DFT results

Pb3SeTe2 (Pmmn, orthorhombic), (010) surface, 12.7 Å film | rSCAN (remark: doubtful: it includes the strain energy of another functional's geometry) | surface energy per unit area 0.17 J/m^2
ZrV3Mo2N6 (P3m1) | TM | electronic DOS in a window of about ±0.4 eV centered on the Fermi energy 0.521 states/eV per atom
CsH2I (Pmmn, orthorhombic), Te incorporated on the I sublattice (Te_I), 1 in 8 | DFT-PBEsol | total spin magnetic moment of the cell 1 μB | largest atomic spin magnetic moment 0.341 μB
MgHg2Zn3Te6 (P3m1, trigonal), Al incorporated on the Hg sublattice (Al_Hg) (site 2 of 2), 1 in 8 | DFT (r2SCAN) | unit cell dimension a 4.462 angstrom | cell parameter along the c axis 22.02 angstrom | mean distance between the dopant and its 4 nearest neighbours 2.650 angstrom | volume change per atom -0.188 %
KNa2P, (110)-oriented film, about 8 Å thick (on the ordered crystal's own axes), with Li for the outermost Na | DFT (LDA) | ionization energy 2.84 eV
Ga2Al4AsSb5 (P3m1), Pb substituting for Al (site 2 of 4), 1 in 16 | DFT-PBEsol | substitutional energy 1.23 eV
RbTl2F7 (Cmmm, orthorhombic), (100) surface, 10.3 Å film | DFT (r2SCAN) | ionization energy 9.01 eV
CaLaCo4As4 (P4/mmm, tetragonal) | DFT-PBEsol | unit cell dimension a 3.964 angstrom | cell parameter along the c axis 10.32 angstrom | D_calc 7.317 g/cm3 | mean nearest-neighbour distance 2.468 angstrom | closest atom–atom distance 2.298 angstrom
Zr7TaAu2C4As2 (P3m1, trigonal), middle pair | OFR2 (remark: doubtful: it includes the strain energy of another functional's geometry) | binding energy E_b of the defect pair (negative for attraction) 0.029 eV
Sr2LiAg3Al2Se8 (P2, monoclinic) | SevenNet-0 (machine-learned potential) (remark: doubtful: it relaxed to a cell whose proportions differ from the given one's by over 8%) | transverse acoustic velocity v_T in polycrystalline form 1.426 km/s | Debye temperature (elastic) 161.4 K
V3SiC (Cmcm, orthorhombic) | hybrid DFT (HSE06) (remark: doubtful: it includes the strain energy of another functional's geometry) | formation energy from the elements -0.70 eV atom⁻¹
TlMnAlF6 (P312, trigonal), neutral H interstitial defect (H_i), 27-atom cell, from the pure elements | hybrid DFT (HSE06) (remark: doubtful: it includes the strain energy of another functional's geometry) | formation energy E_f 2.10 eV
Ta2Si (Pnma), (100) surface, 6.7 Å film | HSE12s | theoretical E_g 0.00 eV; vs measured: bulk Ta2Si (I4/mcm): band gap 0 eV (metallic, no gap)
TiMnAl2 (P4/mmm) | PBEsol+DMFT | highest long-lived on-site d-electron moment in the paramagnetic (PM) phase 2.363 μB | largest instantaneous d-electron local moment 2.821 μB
YAgSnTe3 (P2_1/m, monoclinic), neutral Y-on-Ag antisite (Y_Ag), 24-atom cell | DFT (r2SCAN) | mean outward displacement of first-shell atoms from the defect site 0.118 angstrom | largest displacement magnitude among host-lattice atoms 0.707 angstrom
Mg3Sn5O8 (Cmm2) | HLE17 (remark: doubtful) | m_h* (harmonic average over directions) 0.823 m_e
BaMg2Sn2 (P4/nmm, tetragonal) | DFT (r2SCAN) | unit cell dimension a 4.925 angstrom | cell parameter along the c axis 24.26 angstrom | D_calc 4.779 g/cm3 | mean nearest-neighbour distance 3.064 angstrom | closest atom–atom distance 2.835 angstrom
Au4CuGa2 (Pbam, orthorhombic), (010) surface, 12.0 Å film | hybrid DFT (HSE06) (remark: doubtful: it includes the strain energy of another functional's geometry) | surface energy per unit area 1.06 J/m^2
V2Al3 (P4/m, tetragonal), (100) surface, 9.0 Å film | optB86b-vdW | electronic DOS in a window of about ±0.2 eV centered on the Fermi energy 0.793 states/eV per atom
In3GaAl2P6 (Pm, monoclinic), neutral P monovacancy (V_P) (site 6 of 6), 24-atom cell | DFT (LDA) (remark: doubtful) | total spin magnetic moment of the cell 0.000 μB | largest atomic spin magnetic moment 0.000 μB
MgAl2O4 spinel, Pd incorporated on the Al sublattice (Pd_Al), 1 in 16 | hybrid DFT (HSE06) | theoretical largest energy gap near the Fermi level 2.465 eV | theoretical energy gap between occupied and unoccupied states 2.465 eV | total spin magnetic moment of the cell 1 μB | largest atomic spin magnetic moment 0.592 μB
Hf3VO8 (C2/m, monoclinic), S incorporated on the O sublattice (S_O) (site 3 of 3), 1 in 32 | r²SCAN+D3(BJ) | total spin magnetic moment of the cell 4 μB | largest atomic spin magnetic moment 0.878 μB
ZrTa3Al2C2 (P3m1, trigonal), (11-20) surface, 4.7 Å film | DFT-PBEsol | WF 3.77 eV
Li3ClI2 (Imm2), neutral I vacancy, 30-atom cell | r²SCAN+rVV10 | total spin magnetic moment of the cell 1 μB | largest atomic spin magnetic moment 0.036 μB
Sc2S2BrI (Pmm2), sheet, 2 layers | HSE06+D3 | theoretical E_g 2.79 eV
Nb4AlB (P4/mcc) | rSCAN | electronic DOS in a window of about ±0.4 eV centered on the Fermi energy 0.544 states/eV per atom
Sc4CSe3 (Cmmm) | DFT-PBEsol | electronic DOS in a window of about ±0.4 eV centered on the Fermi energy 0.356 states/eV per atom
BaSrMg4Ti4O14 (Cm, monoclinic) | hybrid DFT (HSE06) | formation energy from the elements -3.04 eV atom⁻¹
Zr3Ru2NiGa3 (P-62m), (10-10) surface, 12.3 Å film | hybrid DFT (HSE06) | WF 3.96 eV
Pd6Ge2Sb (P-62m, hexagonal), (10-10) surface, 12.3 Å film | DFT-PBEsol | electronic DOS in a window of about ±0.2 eV centered on the Fermi energy 0.284 states/eV per atom
BaMgAgGa (R3m), (11-20) surface, 4.7 Å film | PET-OMat-S (machine-learned potential) | surface energy per unit area 0.51 J/m^2
BaTaSbO6 (P312, trigonal) | MS2 (remark: doubtful: it includes the strain energy of another functional's geometry) | formation energy from the elements -2.47 eV atom⁻¹